DFT results

Crystal; Space group; Case; Theory; Remark; Result
RuTi; Pm-3m; Al solute, rich limits from the elemental reference phases or the onset of spontaneous vacancy formation, neglecting secondary compound phases; RPBE on r²SCAN geometries; "the same calculation in r2SCAN missed its lab check; this route is in doubt"; "equilibrium activation energy Q for diffusion via Ru vacancies in the Ru-rich limit, measured from its lowest-energy site 9.22 eV; activation energy for Ti-vacancy-mediated diffusion at equilibrium under Ru-rich conditions, referenced to the most stable site 4.56 eV; activation energy for Ru-vacancy-mediated diffusion at equilibrium under Ti-rich conditions, referenced to the most stable site 4.96 eV; equilibrium activation energy Q for diffusion via Ti vacancies in the Ti-rich limit, measured from its lowest-energy site 6.23 eV"
AlH(CH3)* → AlH* + CH3* on Al/Co-terminated CoAl(110); -; -; r²SCAN+rVV10//rev-vdW-DF2; "the same calculation in rev-vdW-DF2 missed its lab check; the slab's lower magnetic state isn't used"; activation energy from the adsorbed reactant 1.82 eV
outward diffusion of H at the Si-terminated MnP-type RhSi(011) surface; -; axes b < a < c, 1.3 H atoms/nm², from its most stable site up to 2.15 Å deep to that on the surface; rev-vdW-DF2; not checked against measurements; "zero-point-exclusive overall barrier height 0.26 eV; zero-point energy (ZPE) contribution to the activation barrier -0.01 eV; attempt frequency ν_0 (T = 300 °C) 1e+13 s⁻¹"
elementary step *CH4 → *CH3 + *H on the Ni/Si-terminated (010) facet of NiSi in the cell setting with b < a < c; -; -; r²SCAN+rVV10//rev-vdW-DF2; the same calculation in rev-vdW-DF2 missed its lab check; "activation energy from the adsorbed reactant 1.26 eV; energy of the activated complex relative to the reactant in the gas phase 1.11 eV"
low-density non-crystalline InGaZnO4 (mass density 5.24 g/cm³); -; "O atom (bonded to 1 In, 1 Ga and 2 Zn; 2.56 Å from the defect) at an O vacancy (charge +2; the missing O was bonded to 2 Ga and 2 Zn; nearest metals Zn at 1.8 Å, Zn at 2.5 Å, Ga at 2.5 Å, Ga at 2.6 Å and Zn at 3.5 Å)"; LAK on r²SCAN geometries; "such values missed their lab check; a learned potential made the glass; includes a lasting rearrangement of the glass"; ¹⁷O C_Q 3.09 MHz
Si(110) covered with hydrogen except at the reacting site; -; band of the antisymmetric Ge-H stretch of GeH3 bonded to Si (one mode per cell) at the reacting site before the step GeH3* → GeH* + H2(g) (at two bonded surface atoms (Si-GeH3 and Si-H)), simulation cell of 1.3 nm²; DFT (PBEsol); -; harmonic wavenumber 2070 cm⁻¹
CuAl2; I4/mcm; bound Br–vacancy pair, with the vacancy on the Al site,, Br coordination: 6 Al + 4 Cu; PBEsol on rescaled r²SCAN geometries; "not checked against measurements; the small cell strains the interstitial, raising its energy"; "interstitial Br–vacancy binding energy without zero-point correction (positive = attractive) 2.15 eV; Br–vacancy binding energy (relative to interstitial Br, positive for attraction, with r2SCAN ZPE correction) 2.16 eV"
gas-phase electron-impact dissociative ionization e + Sr(OH)2 → Sr(OH)⁺ + OH + 2e; -; -; ωB97M-V//ωB97X-D3(BJ); not checked against measurements; reaction threshold energy from thermochemistry at 0 K 9.50 eV
zinc-blende GaP; -; P vacancy neighboring a H interstitial defect, lowest-energy configuration for each charge state; HSE06 hybrid DFT; not checked against measurements; "relaxation volume in charge state 0 -12.2 Å3; lowest (most negative or least positive) strain derivative of the formation energy among defect orientations, (001) biaxial tension, q = 0 -7 meV/%; upper bound over defect orientations of the formation energy change per unit tensile biaxial strain in the (001) plane, defect charge 0 243 meV/%; strain derivative of the defect formation energy for uniaxial stress along [110] (tensile strain positive), charge state 0, minimum over defect orientations -4 meV/%; strain derivative of the defect formation energy for uniaxial stress along [110] (tensile strain positive), charge state 0, maximum over defect orientations 135 meV/%"
hydroxylated TiO2 (anatase) (001), 4.7 terminal OH/nm^2; -; "reaction O-Ti(OiPr)3* + H2O → O-Ti(OH)(OiPr)2* + iPrOH (co-reactant's ligand exchange; following O-H* + Ti(OiPr)4 → O-Ti(OiPr)3* + iPrOH; the grafted Ti is bonded to one O and one OH of the surface), surface supercell of 1.28 nm²"; ωB97M-V//r²SCAN+rVV10; "not checked against measurements; other bonds change too"; "reaction energy from separated reactants to separated products 0.38 eV; reaction energy from separated reactants to adsorbed products, before desorption -0.11 eV; E_des of the gaseous product 0.49 eV"
the gas-phase dissociative electron attachment e⁻ + CF2I → CF2 + I⁻; -; -; CCSD(T)//ωB97X-D3(BJ); not checked against measurements; reaction threshold energy from thermochemistry at 0 K -2.27 eV
substitutional Be on the B site (Be_B) in freestanding monolayer h-BN; -; -; r²SCAN+rVV10; "depends on the cell's size; a lower bound, as the guest's own compounds aren't counted; not checked against measurements"; "neutral defect formation energy under B-rich conditions, with μ_Be referenced to hcp Be 3.53 eV; neutral defect formation energy under N-rich conditions, with μ_Be referenced to hcp Be 0.84 eV"
Mo5Si3; I4/mcm; vacancy-mediated Mo self-diffusion jump, migration between symmetry-equivalent Mo sites at Wyckoff position 16k, jump length 2.86 Å, vector (0, 0.15, -0.5) in lattice coordinates; DFT (PBEsol); not checked against measurements; forward hop barrier 2.86 eV
Cl in place of one Si atom 5.4 Å below the Si-terminated C49-TiSi2(021) surface; -; axes a < c < b; RPBE on rescaled rev-vdW-DF2 geometries; "the same calculation in rev-vdW-DF2 missed its lab check on pure metals; the real surface would probably be partly covered by its own adatoms"; ΔE for host + HCl(g) → host with Cl replacing one Si + ½ H2(g) + Si(s) 3.21 eV
an isolated pair of neutral Br and Rb atoms; -; lowest electronic state found, relative to the separate atoms; scalar-relativistic Hartree-Fock; not checked against measurements; "two-body interaction energy at 1.3 Å separation 60.83 eV; two-body interaction energy at 1.4 Å separation 43.52 eV; two-body interaction energy at 1.5 Å separation 31.51 eV; two-body interaction energy at 1.6 Å separation 22.97 eV; two-body interaction energy at 1.8 Å separation 11.58 eV; two-body interaction energy at 2 Å separation 4.633 eV"
gas-phase reaction Hf(MeCp)2Me(OMe) + H2O → Hf(MeCp)Me(OH)(OMe) + MeCpH; -; -; transition-state theory on r²SCAN-D4//PBE0-D3(BJ); "not checked against measurements; the barrier from the reactants' complex may be much higher"; "log10 of the pseudo-first-order rate constant in s⁻¹ at 100 Pa of co-reactant and 200 °C -4.2; log10 of the pseudo-first-order rate constant in s⁻¹ at 100 Pa of co-reactant and 300 °C -3.1; log10 of the pseudo-first-order rate constant in s⁻¹ at 100 Pa of co-reactant and 400 °C -2.3"
zinc-blende BAs; -; Ge-for-B substitution, charge state +1; HSE06 hybrid DFT; from a small supercell, whose images affect the defect strongly; diagonal element of the isotropic on-site force-constant matrix of Ge 20.3 eV/Å²
α-Al2O3; -; O interstitial, charge +2, spin 1, about C1 symmetry, nucleus: Al with 6 O at 1.77 to 1.94 Å, 1.87 Å from the atom with the most spin; r²SCAN on HSE06 geometries; "a lower, rearranged state exists; the ground state is unsure"; net unpaired spin inside the atomic Voronoi polyhedron 0.000 electrons
Al3V; I4/mmm; tetragonal D0_22, Al excess of 0.2 at.%; r²SCAN + dilute-defect thermodynamics; this method missed its lab check on diffusion in compounds; c-axis effective activation energy for diffusion mediated by Al vacancies at 300 °C, E_f + E_m 3.67 eV
wurtzite GaN; P63mc; B-for-Ga substitution, charge +1, spin 1/2, about C3v symmetry, nucleus: Ga with 4 N at 1.95 Å, 2.96 Å from the atom with the most spin; DD-PBE0 on HSE06 geometries; -; "⁶⁹Ga quadrupole coupling constant 0.25 MHz; net unpaired spin inside the atomic Voronoi polyhedron -0.003 electrons"
amorphous InGaZnO_x (In/Ga/Zn molar ratio 2/1/3); -; "In atom (neighbours O at 2.06, 2.06, 2.12, 2.19 and 2.34 Å; nearest metal Ga at 2.93 Å; 2.27 Å from the defect) at an O vacancy (charge +1; the missing O was bonded to 2 In, 1 Ga and 1 Zn; nearest metals Ga at 1.8 Å, In at 2.3 Å, In at 2.4 Å, Zn at 2.5 Å and Ga at 3.2 Å)"; HSE06 on r²SCAN geometries; "a learned potential made the glass; it may ionize in a larger cell; this form is never the stable one in HSE06"; "spin-up minus spin-down s-electron count in the atomic PAW sphere 0.015 electrons; l = 1 projected spin population in the atom's PAW augmentation sphere 0.010 electrons; local d spin magnetization in the PAW sphere 0.005 electrons"
amorphous Si3N4 surface terminated with 4.3 NH2 and 4.3 NH per nm²; -; etch step (*N)3Si(NH2) + HF(g) → (*N)3SiF + NH3(g) (HF replacing NH2), scission of the 1.72 Å bond at the Si with starting Si-N bonds of 1.72, 1.75, 1.77 and 1.77 Å, in-plane cell area 1.16 nm²; HSE06-D3(BJ)//r²SCAN+rVV10; "not checked against measurements; its edge-sharing tetrahedra may be unusually reactive; one patch of a glass that a learned potential made; one site of one small amorphous model; the surface is metastable, as it has a lower form"; "reaction energy from separated reactants to separated products -0.95 eV; reaction energy from separated reactants to adsorbed products -1.34 eV; desorption energy of the gas-phase product 0.39 eV"
gas-phase oxidative addition of CH3CH2I to Ni(CO)3 to form Ni(C2H5)I(CO)3; -; -; ωB97X-D3(BJ); the path may end in a higher isomer of the product; net atomic charge of Ni in the product from Hirshfeld population analysis 0.00 e
dissociative electron ionisation of isolated Ru(CO)4(PF3) (products: Ru(CO)3(PF3), CO⁺, 2 e⁻); -; -; ωB97M-V//ωB97X-D3(BJ); not checked against measurements; reaction threshold energy from thermochemistry at 0 K 15.61 eV